## rhombohedral TaSi₆C₇ (R3m), N on the C site (site 2 of 7), 14.3% N substitution
rSCAN results
N(E) within ~0.4 eV of E_F: 0.153 states/eV per atom

## monoclinic Pt₁₀In₅Ga (P2/m)
HSE06 results
N(E) within ~0.4 eV of E_F: 0.252 states/eV per atom
alloy formation enthalpy from the Pbam parent compounds Pt₅Ga₃ and Pt₅In₃: -1.775 meV/atom

## monoclinic As₃Te₄ (C2/m)
HSE06+D3(BJ) results
N(E) within ~0.4 eV of E_F: 0.220 states/eV per atom

## triclinic Pt₄S₃Se₃Te₂ (P1)
HSE06+D3(BJ) results
N(E) within ~0.4 eV of E_F: 0.154 states/eV per atom